{"compound": "tetragonal ZnPdRhTi", "space_group": "I-4m2", "method": "DFT-r2SCAN", "plasma frequency [eV]": 4.45, "rms Fermi velocity [×10⁵ m/s]": 5.60, "resistivity times mean free path [×10⁻¹⁶ Ω m²]": 14.2, "lowest plasma frequency [eV]": 2.19, "highest plasma frequency [eV]": 7.06, "resistivity times mean free path along best axis [×10⁻¹⁶ Ω m²]": 5.71}
{"compound": "Cr5CoRh6", "space_group": "Immm", "method": "DFT-r2SCAN", "plasma frequency [eV]": 3.43, "rms Fermi velocity [×10⁵ m/s]": 2.67, "resistivity times mean free path [×10⁻¹⁶ Ω m²]": 12.3, "lowest plasma frequency [eV]": 3.10, "highest plasma frequency [eV]": 3.91, "resistivity times mean free path along best axis [×10⁻¹⁶ Ω m²]": 9.58}
{"compound": "cubic GaMo6Ge", "space_group": "Pm-3", "method": "DFT-r2SCAN", "plasma frequency [eV]": 5.14, "rms Fermi velocity [×10⁵ m/s]": 5.46, "resistivity times mean free path [×10⁻¹⁶ Ω m²]": 10.6}
{"compound": "Zr4ZnGa3", "space_group": "Pmm2", "method": "DFT-r2SCAN", "plasma frequency [eV]": 3.76, "rms Fermi velocity [×10⁵ m/s]": 4.12, "resistivity times mean free path [×10⁻¹⁶ Ω m²]": 14.7, "lowest plasma frequency [eV]": 2.75, "highest plasma frequency [eV]": 5.11, "resistivity times mean free path along best axis [×10⁻¹⁶ Ω m²]": 7.79}
{"compound": "orthorhombic RuCo3V2", "space_group": "Cmmm", "method": "DFT-r2SCAN", "plasma frequency [eV]": 4.02, "rms Fermi velocity [×10⁵ m/s]": 3.16, "resistivity times mean free path [×10⁻¹⁶ Ω m²]": 10.7, "lowest plasma frequency [eV]": 3.20, "highest plasma frequency [eV]": 5.30, "resistivity times mean free path along best axis [×10⁻¹⁶ Ω m²]": 6.33}
{"compound": "triclinic BiPd8Sb2", "space_group": "P-1", "method": "DFT-r2SCAN", "plasma frequency [eV]": 3.83, "rms Fermi velocity [×10⁵ m/s]": 5.95, "resistivity times mean free path [×10⁻¹⁶ Ω m²]": 20.9, "lowest plasma frequency [eV]": 3.18, "highest plasma frequency [eV]": 4.62, "resistivity times mean free path along best axis [×10⁻¹⁶ Ω m²]": 14.3}
{"compound": "tetragonal InRh2SrGe", "space_group": "P4/nmm", "method": "DFT-r2SCAN", "plasma frequency [eV]": 4.08, "rms Fermi velocity [×10⁵ m/s]": 5.82, "resistivity times mean free path [×10⁻¹⁶ Ω m²]": 18.3, "lowest plasma frequency [eV]": 4.05, "highest plasma frequency [eV]": 4.14, "resistivity times mean free path along best axis [×10⁻¹⁶ Ω m²]": 17.3}